Calculated properties

* Fe3PdN (iron palladium nitride) (Pm-3m): DFT-PBE DOS near EF (about ±0.4 eV) 0.906 states/eV per atom, DOS spin polarization near EF -63.06 %, largest local magnetic moment (spin contribution) 2.615 μ_B
* C1 N2 Ti3 (C2/m), (100) face, t_film = 9.0 Å: SevenNet-l3i5 (machine-learned potential) surface formation energy 2.76 J/m²